Computed values

Ba₃YInSb₄ (space group Pnma) by r2SCAN → ΔHf -1.1 eV per atom
MgAuScSiS₄ (space group P-1) by r2SCAN+rVV10 → ΔHf -1.2 eV per atom
Ga₄Sb₂O₉ (space group Pbam) by r2SCAN → ΔHf -1.9 eV per atom
MoNiIrSi2 (space group Pbcm) by r2SCAN → ΔHf -0.5 eV per atom
Ca₂La₂O₅ (space group I4/mmm) by r2SCAN → ΔHf -3.3 eV per atom
WCo₅Ir₂B₂ (space group C2/m) by r2SCAN → ΔHf -0.1 eV per atom
FeInO₃ (space group C2/m) by r2SCAN → ΔHf -1.7 eV per atom
ScWGe₂ (space group I4/mmm) by r2SCAN → ΔHf 0.0 eV per atom
TiNi₆Si (space group P4/mmm) by OFR2 → ΔHf -0.5 eV per atom
scandium sesquitelluride (Sc₂Te₃) (space group C2/c), spin-unpolarized by r2SCAN+rVV10 → ΔHf -1.4 eV per atom
La2WO6 (space group Pbca) by r2SCAN+rVV10 → ΔHf -3.3 eV per atom; vs experimental value: La2WO6 (phase not stated): formation enthalpy = -2807 kJ/mol
SrW₅Si₃ (space group Pmma) by r2SCAN → ΔHf -0.2 eV per atom
BiIn3Te6 (space group R3m) by r2SCAN+rVV10 → ΔHf -0.4 eV per atom
Ni₂HfO₅ (space group Pbam) by HSE06 → ΔHf -2.0 eV per atom
ZnScO (space group R-3) by r2SCAN → ΔHf -2.2 eV per atom
Mg₂SiB₄₈C₂ (space group C222) by r2SCAN → ΔHf -0.1 eV per atom